DFT results

[r²SCAN] TlTaTi2 (space group Cmcm), (110) face: surface energy = 1.52 J/m2
[r²SCAN] Sc8Te (space group I4/mmm): shear modulus = 24 GPa, Young's modulus = 63 GPa